According to DFT-PBEsol, SrCaN [P2/m] has a formation energy per atom of -0.74 eV/atom.
According to DFT-PBEsol, MgCdZnO₃ [Cm] has a formation energy per atom of -1.71 eV/atom.
According to WC, Mg₂SnGe₅O₈ [Pm] has a formation energy per atom of -1.51 eV/atom.
At the LAK level, LuPtIn [P-62m] (remark: doubtful: it includes the strain energy of another functional's geometry) shows a formation energy per atom of -1.05 eV/atom.
According to DFT-PBEsol, KRbCu₂Cl₃Br₃ [Cm] has a formation energy per atom of -1.07 eV/atom.
At the DFT-PBEsol level, Ag₁₀P₂S₈ICl₃ [Cm] shows a formation energy per atom of -0.28 eV/atom.
According to SevenNet-l3i5 (machine-learned potential), AuInAsCl [Pmn2₁] has a formation energy per atom of -0.23 eV/atom.
According to DFT-PBE, alpha-Si₃N₄ [P31c] has a formation energy per atom of -1.06 eV/atom. When Si3N4 (P31c) is measured, the formation enthalpy is -850.9 kJ/mol, or -1.26 eV/atom (α).